Simulation summary

With optB88-vdW, we obtain for HfSnP2I2 (Pm) (-1% biaxial strain in the (100) plane) an electronic density of states near the Fermi level (within about 0.2 eV) of 0.370 states/eV per atom, an elastic strain energy of 1.409 meV atom⁻¹ and a mean biaxial stress (tension positive) of -0.654 GPa.

With optB88-vdW, we obtain for hexagonal hafnium diselenide (No. 194) (remark: doubtful) an electronic density of states near the Fermi level (within about 0.2 eV) of 0.106 states/eV per atom.

Calculations on rhombohedral Zr$_{2}$Hf$_{3}$C$_{5}$ (No. 166) (+5.4% shear, axes [0001] and [1$\bar{1}$00]) with r2SCAN yield an electronic density of states near the Fermi level (within about 0.2 eV) of 0.121 states/eV per atom.

With PBE, we obtain for trigonal MoNbS$_{2}$Se$_{2}$ (No. 156) (ε$_{biax}$ = -1.6% in the (0001) plane) an electronic density of states near the Fermi level (within about 0.2 eV) of 0.458 states/eV per atom.

With PBEsol, we obtain for rhombohedral IrLaPb$_{2}$O$_{6}$ (No. 148) an electronic density of states near the Fermi level (within about 0.2 eV) of 0.529 states/eV per atom, a degree of spin polarisation around E$_{F}$ of -23.94 % and a maximum site-projected spin moment of 0.588 μ_B.

With TPSS, we obtain for orthorhombic NbZr$_{2}$Hf$_{2}$C$_{3}$N$_{2}$ (No. 44) (ε$_{biax}$ = -4.5% in the (100) plane) an electronic density of states near the Fermi level (within about 0.2 eV) of 0.242 states/eV per atom.

With r2SCAN+rVV10, we obtain for trigonal silicon carbide (No. 156) an electronic density of states near the Fermi level (within about 0.2 eV) of 0.233 states/eV per atom.

Calculations on AuGaSSe (Cm) with r2SCAN+D3(BJ) (remark: doubtful) yield an electronic density of states near the Fermi level (within about 0.2 eV) of 0.089 states/eV per atom.